DFT results

Mn3TaHf2 [P4/mmm], (100)-oriented surface, without spin polarization; r2SCAN meta-GGA; γ_surf 3.00 J/m^2
orthorhombic CdCu2GeS4; r2SCAN meta-GGA; energy of the next band above the CBM at the same k-point, relative to the CBM 0.72 eV; minimum splitting between the top two valence bands near the VBM 0.00 eV; mh* along the lightest direction 0.54 m_0; hole effective mass in the heaviest direction 1.91 m_0; energy separation between the VBM and the opposite-spin valence band edge 0.00 eV; splitting between the top two valence bands at the VBM 0.08 eV
Zr2CSe MAX phase; r2SCAN meta-GGA; volume per atom 16.5 Å^3/atom
Ge4Se3S [Pmn21], Cu on Ge's site; a hydrogen-like model (on r2SCAN's band mass) (remark: a hydrogen-like estimate); acceptor charge transition level referenced to the VBM 0.00 eV; depth of the defect's deepest level from the nearer band edge 0.00 eV
Bi3Sr5 [P63/mcm], (0001)-oriented surface; DFT (PBEsol); electron work function 2.20 eV
ScNaSe2 [R-3m], elements: metals; r2SCAN+rVV10; formation energy of the most stable exchange antisite pair 1.67 eV
Mn2Pd3 [I4/mmm], (105) surface, slab: large; r2SCAN meta-GGA; r²SCAN adsorption energy of CO -1.25 eV
CuNiSb2 [P-3m1], (10-10)-oriented surface, slab: large; r2SCAN meta-GGA; E_ads(H) from r2SCAN 0.001 eV
Cd2Mg2Te3Se [C2]; r2SCAN+rVV10; volume per atom 32.1 Å^3/atom
CrGaNiO4 [P4122]; HSE06 hybrid DFT; calculated band gap 4.47 eV
WLa3O7 [P21/m]; r2SCAN+U; largest atomic magnetic moment 0.41 μ_B; μ_0M_s 0.00 T; energy by which FM order is favored over the best competing order -48 meV per magnetic atom
Ti6N5 [C2/m]; r2SCAN meta-GGA; bulk modulus B 247 GPa
Zn3Rb2S4 [Ibam], (010)-oriented surface; r2SCAN+rVV10; γ_surf 0.49 J/m^2
ZnKAs [P63/mmc], (0001)-oriented surface; the study of adsorption in HSE06+D4 (starting from r2SCAN's structures) (remark: at this coverage); H* adsorption energy ΔE_ads (hybrid DFT, HSE06+D4) 0.82 eV
Ir5Pd [Cmmm], (131) surface; r2SCAN meta-GGA (remark: on (131), next to Ir); energy barrier for H2O dissociation from the molecularly adsorbed state (r²SCAN) 0.63 eV; activation barrier Ea for dissociative adsorption of H2O(g) calculated with the r2SCAN functional 0.15 eV; r2SCAN dissociative adsorption energy of H2O (adjacent fragments) -0.32 eV; H2O dissociation TS energy (r2SCAN) 0.153 eV
IrZrSi [Pnma]; r2SCAN meta-GGA; formation enthalpy -1.20 eV/atom